Computed values

1. SrZnAsH (P4/nmm): r²SCAN shortest Sr–H bond length 2.47 Å, shortest Zn–As bond length 2.56 Å
2. rhombohedral Ga3 Pd4 Si1 (R3): r²SCAN shortest Pd–Si bond length 2.44 Å, shortest Pd–Ga bond length 2.55 Å